{"formula": "Ca3Cu2P4Zn2", "sg": "P-3m1", "xc": "r²SCAN", "ρ [g/cm3]": 4.07, "signed distance to the hull of all other phases (positive above) [meV per atom]": 0, "atomisation energy per atom [eV per atom]": 3.71}
{"formula": "Cu2O3Sr", "sg": "Cmmm", "xc": "r2SCAN+U", "ρ [g/cm3]": 5.50, "signed distance to the hull of all other phases (positive above) [meV per atom]": 10}